Calculated properties

Crystal & Space group & System & Theory & Electron affinity [eV] \\
\hline
trigonal BaCa2Br6 (11-20) & P-31m & film thickness 11.0 Å & vdW-DF2 & 3.31 \\